First-principles data

At the ωB97X-D3(BJ) level, gaseous Co(vtms)(CO)(NO) (name: carbonyl(nitrosyl)(vinyltrimethylsilane)cobalt) shows a smallest cobalt–carbon internuclear separation (central atom to ligand) of 1.822 angstrom, a longest center-to-ligand Co–C distance of 2.084 angstrom, a distance between the cobalt and nitrogen atoms of 1.687 angstrom, a carbon–cobalt–nitrogen angle of 115 degrees, a C-Co-vtms angle of 114 degrees and a N-Co-vtms angle of 131 degrees. According to ωB97X-D3(BJ), gaseous Co(CF3)(CO)3⁺ (doublet, cation of: tricarbonyl(trifluoromethyl)cobalt) has a smallest cobalt–carbon internuclear separation (central atom to ligand) of 1.908 angstrom, a longest center-to-ligand Co–C distance of 1.982 angstrom, a narrowest C–Co–C angle of 84 degrees and a maximum bond angle θ(C-Co-C) of 178 degrees.